Crystal & Symmetry & Case & experimental value & Theory & Remark & Result \\
\hline
hcp Ca & P63/mmc & started as hcp & a = 3.98, c = 6.52 Å (β, hcp); Ca (Fm-3m): density 1.57 g/cm³ (printed as specific gravity) & DFT (PBEsol) & - & ρ 1.632 g/cm³; mean nearest-neighbour distance 3.846 Å; lattice parameter a 3.846 Å; cell parameter along the c axis 6.367 Å; shortest interatomic distance involving Ca 3.846 Å \\
AlN & F-43m & - & - & DFT (PBEsol) & doubtful: it includes the strain energy of another functional's geometry & relative energy vs. the wurtzite polymorph 22.36 meV/atom \\